Crystal	Space group	Case	Method	Remark	Result
ordered WSe₀.₅Te₁.₅	P6̄m2	Fe-on-W substitution (site 1 of 3), 1 in every 12 substituted	r2SCAN+rVV10	-	cell length a 3.503 Å; c 27.80 Å; average distance from the impurity site to the 6 nearest atoms 2.625 Å; ΔV_atom/V_atom 1.166 %
Y₄CoCu₃	Pmm2	Pd-on-Cu substitution (site 3 of 3), 1 in every 12 substituted	r2SCAN	-	cell length a 3.768 Å; b-axis lattice constant 4.377 Å; c 10.21 Å; average distance from the impurity site to the 9 nearest atoms 2.898 Å; ΔV_atom/V_atom 0.348 %
Pb3Sn3Se2Te4	C2/m	In substituting for Sn (site 2 of 2), 11.1% In	r2SCAN	doubtful: the cells may differ in a second way, such as a distortion that only some of them made, so their differences needn't come from the stated change	cell length a 19.63 Å; b-axis lattice constant 4.532 Å; c 8.959 Å; average distance from the impurity site to the 6 nearest atoms 3.152 Å; ΔV_atom/V_atom 1.150 %
CsSbF₄	C2	-	r2SCAN	-	cell length a 8.091 Å; b-axis lattice constant 4.978 Å; c 6.868 Å
Ca2Zn3Al	Cm	-	r2SCAN	-	cell length a 10.52 Å; b-axis lattice constant 4.490 Å; c 7.335 Å; mass density 3.971 g/cm^3; average distance from each atom to its closest neighbor 2.769 Å; lattice angle β of the conventional cell 132.9 deg
Y₅InSe₄	I4/m	-	r2SCAN	-	cell length a 9.286 Å; c 5.859 Å; mass density 5.753 g/cm^3; average distance from each atom to its closest neighbor 2.917 Å; min. internuclear distance 2.914 Å
CsCl-type RuSi	Pm-3m	Li substituting for Ru, 1 in 16	r2SCAN	-	cell length a 2.910 Å; average distance from the impurity site to the 8 nearest atoms 2.494 Å; ΔV_atom/V_atom -0.301 %
Ni₇GeSb₂P₂	I4/mmm	Al-on-Ge substitution, 1 in every 4 substituted	r2SCAN	-	cell length a 3.569 Å; c 27.21 Å; average distance from the impurity site to the 12 nearest atoms 2.523 Å; ΔV_atom/V_atom -0.098 %
InGeS₃	-	Zn-on-In substitution in a sheet, 1 in every 8 substituted	r2SCAN	-	cell length a 6.302 Å; thickness t measured between outermost atomic centres 3.371 Å; average distance from the impurity site to the 6 nearest atoms 2.599 Å; relative change in area per atom -0.644 %
Ba₃ScNb₂O₉	P3̄m1	La-on-Ba substitution (site 2 of 2), 1 in every 6 substituted	PBEsol	-	cell length a 5.774 Å; c 7.040 Å; average distance from the impurity site to the 12 nearest atoms 2.850 Å; ΔV_atom/V_atom -0.717 %
Cu₂CdGeSe₂Te₂	Fmm2	Bi-on-Te substitution, 1 in every 8 substituted	r2SCAN	-	cell length a 8.372 Å; b-axis lattice constant 8.529 Å; c 11.62 Å; average distance from the impurity site to the 4 nearest atoms 2.694 Å; ΔV_atom/V_atom 0.490 %
La₃Ga₃Al	P1̄	Sr-on-La substitution (next to 4 Al and 7 Ga), 1 in every 12 substituted	PBEsol	-	cell length a 4.583 Å; b-axis lattice constant 5.998 Å; c 13.80 Å; average distance from the impurity site to the 11 nearest atoms 3.292 Å; ΔV_atom/V_atom 1.121 %
Ti₃MnRh₂	P4/mmm	-	r2SCAN	-	cell length a 3.049 Å; c 9.105 Å
Sc₅MoN₆	C2/m	-	r2SCAN	-	cell length a 5.443 Å; b-axis lattice constant 9.416 Å; c 5.447 Å; mass density 5.112 g/cm^3; average distance from each atom to its closest neighbor 2.199 Å; lattice angle β of the conventional cell 109.6 deg
Pb8S7Se	Cmmm	I substituting for S (site 2 of 3), 1 in 14	r2SCAN	-	cell length a 8.544 Å; b-axis lattice constant 24.18 Å; c 4.293 Å; average distance from the impurity site to the 6 nearest atoms 3.262 Å; ΔV_atom/V_atom 2.640 %
HfCoGe	P4/nmm	-	r2SCAN	-	cell length a 3.786 Å; c 6.355 Å